First-principles data

When a free-standing (100) film of 8 cation layers cut from anatase (I41/amd) TiO2 (2×1 cell, with 2 × (O replaced by 2 Cl) on each face per 72 Å² cell) is calculated with r2SCAN+rVV10 (remark: not checked against measurements), the mean bond length of O bound to 3 cations (at the surface) is 1.97 Å and the mean Bader charge of O bound to 3 cations (at the surface) is -1.19 e.